DFT results

According to DFT-r2SCAN, tetragonal SrPt2ZnGa [I4mm, tetragonal] has a crystallographic density Dx of 10.26 g/cm3, a cohesive energy Ec of 4.26 eV atom⁻¹ and an electronic density of states at the Fermi level N(EF) of 0.53 per eV per atom.
According to r²SCAN+U, tetragonal MnCrTcO6 [P42nm, tetragonal] has a crystallographic density Dx of 5.57 g/cm3 and an energy relative to competing phases of 31 meV atom⁻¹.
At the DFT-r2SCAN level, orthorhombic RaSrHf2O6 [Pmma, orthorhombic] shows a crystallographic density Dx of 8.82 g/cm3, an energy relative to competing phases of 17 meV atom⁻¹ and a cohesive energy Ec of 6.90 eV atom⁻¹.
According to r²SCAN+U, monoclinic Li3Ni2RuO6 [C2/m, monoclinic] has a crystallographic density Dx of 5.11 g/cm3, an energy relative to competing phases of 59 meV atom⁻¹ and an electronic density of states at the Fermi level N(EF) of 0.11 per eV per atom.
According to r²SCAN+U, monoclinic Gd2Mg2W3O14 [C2, monoclinic] has a crystallographic density Dx of 7.31 g/cm3 and an energy relative to competing phases of 70 meV atom⁻¹.
At the r²SCAN+rVV10 level, tetragonal CuTeI [P4122, tetragonal] shows a crystallographic density Dx of 6.03 g/cm3, an energy relative to competing phases of 26 meV atom⁻¹ and a cohesive energy Ec of 2.83 eV atom⁻¹.
According to r²SCAN+rVV10, triclinic ThSnBr6 [P-1, triclinic] has a crystallographic density Dx of 5.56 g/cm3 and a cohesive energy Ec of 3.88 eV atom⁻¹.
At the r²SCAN+rVV10 level, NbVF6 [R-3] shows a crystallographic density Dx of 4.02 g/cm3, an energy relative to competing phases of 14 meV atom⁻¹ and a cohesive energy Ec of 5.34 eV atom⁻¹.
According to DFT-r2SCAN, orthorhombic Na2ZnSi2O6 [Fdd2, orthorhombic] has a crystallographic density Dx of 3.11 g/cm3, an energy relative to competing phases of -3 meV atom⁻¹ and a cohesive energy Ec of 5.27 eV atom⁻¹. Experimentally, it has a density of 3.1 g/cm³ (zinc chkalovite).
According to DFT-r2SCAN, tetragonal K3CoO4 [I-42m, tetragonal] has a crystallographic density Dx of 2.77 g/cm3, an energy relative to competing phases of 69 meV atom⁻¹ and a cohesive energy Ec of 3.68 eV atom⁻¹.
At the DFT-r2SCAN level, pyrargyrite (silver orthothioantimonite) [R3c, rhombohedral] shows a crystallographic density Dx of 5.63 g/cm3, an energy relative to competing phases of 9 meV atom⁻¹ and a cohesive energy Ec of 3.07 eV atom⁻¹. Measurements on Ag3SbS3 (R3c) find a density of 5.76 g/cm³ (trigonal).
According to DFT-r2SCAN, cubic Ni2VSi [Fm-3m, cubic] has a crystallographic density Dx of 7.21 g/cm3, an energy relative to competing phases of 139 meV atom⁻¹, a cohesive energy Ec of 5.04 eV atom⁻¹ and an electronic density of states at the Fermi level N(EF) of 0.68 per eV per atom.
At the DFT-r2SCAN level, hexagonal ZrFeAs [P-62m, hexagonal] shows a crystallographic density Dx of 7.76 g/cm3, an energy relative to competing phases of 116 meV atom⁻¹, a cohesive energy Ec of 5.18 eV atom⁻¹ and an electronic density of states at the Fermi level N(EF) of 0.38 per eV per atom.
According to DFT-r2SCAN, ScNi2Ge [P63/mmc] has a crystallographic density Dx of 6.91 g/cm3, an energy relative to competing phases of 27 meV atom⁻¹, a cohesive energy Ec of 4.94 eV atom⁻¹ and an electronic density of states at the Fermi level N(EF) of 0.51 per eV per atom.
At the DFT-r2SCAN level, NbMnB [Cmcm] shows a crystallographic density Dx of 7.10 g/cm3, an energy relative to competing phases of 82 meV atom⁻¹, a cohesive energy Ec of 5.77 eV atom⁻¹ and an electronic density of states at the Fermi level N(EF) of 0.51 per eV per atom.
According to DFT-r2SCAN, NaBe2BO3F2 [P63] has a crystallographic density Dx of 3.05 g/cm3, an energy relative to competing phases of 75 meV atom⁻¹ and a cohesive energy Ec of 5.71 eV atom⁻¹.
According to DFT-r2SCAN, hexagonal LaAuAl [P-6m2, hexagonal] has a crystallographic density Dx of 8.33 g/cm3, a cohesive energy Ec of 4.44 eV atom⁻¹ and an electronic density of states at the Fermi level N(EF) of 0.547 per eV per atom.
According to DFT-r2SCAN, Zn2GeS4 [I-42m] has a crystallographic density Dx of 3.71 g/cm3, an energy relative to competing phases of 7 meV atom⁻¹ and a cohesive energy Ec of 3.39 eV atom⁻¹.
According to DFT-r2SCAN, monoclinic Tl2Hg3Se4 [C2/c, monoclinic] has a crystallographic density Dx of 8.36 g/cm3, an energy relative to competing phases of -22 meV atom⁻¹ and a cohesive energy Ec of 2.09 eV atom⁻¹.
At the r²SCAN+U level, tetragonal dilithium chromate [I-42d, tetragonal] shows a crystallographic density Dx of 2.67 g/cm3 and an energy relative to competing phases of 13 meV atom⁻¹. Experimentally, Li2CrO4 (phenacite structure, R-3) has a density of 2.426 g/cm³.
At the DFT-r2SCAN level, orthorhombic U3Si2B4 [Cmmm, orthorhombic] shows a crystallographic density Dx of 11.49 g/cm3, a cohesive energy Ec of 6.03 eV atom⁻¹ and an electronic density of states at the Fermi level N(EF) of 0.768 per eV per atom.
According to DFT-r2SCAN, rhombohedral lunar caustic [R3c, rhombohedral] has a crystallographic density Dx of 4.49 g/cm3 and a cohesive energy Ec of 3.53 eV atom⁻¹. In the lab, AgNO3 (orthorhombic, Pbca) shows a density of 4.35 g/cm³.
According to DFT-PBEsol, CeCo9Si4 [I4/mcm] has a crystallographic density Dx of 7.92 g/cm3 and an electronic density of states at the Fermi level N(EF) of 1.22 per eV per atom.
At the DFT-r2SCAN level, triclinic (ClO2F)2(Cl2)(ClF3)2 [P-1, triclinic] shows a crystallographic density Dx of 2.13 g/cm3, an energy relative to competing phases of 11 meV atom⁻¹ and a cohesive energy Ec of 1.87 eV atom⁻¹.
At the r²SCAN+rVV10 level, monoclinic Cs4Hf3Se14 [C2/c, monoclinic] shows a crystallographic density Dx of 5.42 g/cm3, an energy relative to competing phases of -41 meV atom⁻¹ and a cohesive energy Ec of 4.11 eV atom⁻¹.
At the r²SCAN+rVV10 level, PbBi2TeS3 [R-3m] shows a crystallographic density Dx of 7.16 g/cm3, an energy relative to competing phases of 23 meV atom⁻¹, a cohesive energy Ec of 3.30 eV atom⁻¹ and an electronic density of states at the Fermi level N(EF) of 0.02 per eV per atom.
At the r²SCAN+U level, tetragonal KVO2 [I-42d, tetragonal] shows a crystallographic density Dx of 3.23 g/cm3 and an energy relative to competing phases of 79 meV atom⁻¹.
According to DFT-r2SCAN, hexagonal TcOs [P-6m2, hexagonal] has a crystallographic density Dx of 16.99 g/cm3, a cohesive energy Ec of 7.28 eV atom⁻¹ and an electronic density of states at the Fermi level N(EF) of 0.70 per eV per atom.
According to r²SCAN+U, Li3Ag2FeCl8 [P-3m1] has a crystallographic density Dx of 3.18 g/cm3 and an energy relative to competing phases of 52 meV atom⁻¹.
According to DFT-PBE, TbBS3 [Pna21] has a crystallographic density Dx of 4.53 g/cm3 and an energy relative to competing phases of 38 meV atom⁻¹.
According to r²SCAN+rVV10, hexagonal SrEuAs2 [P-62m, hexagonal] has a crystallographic density Dx of 5.53 g/cm3, an energy relative to competing phases of 9 meV atom⁻¹, a cohesive energy Ec of 3.94 eV atom⁻¹ and an electronic density of states at the Fermi level N(EF) of 0.72 per eV per atom.
According to r²SCAN+rVV10, Ba4HgZnP4 [Cm] has a crystallographic density Dx of 5.19 g/cm3 and a cohesive energy Ec of 3.59 eV atom⁻¹.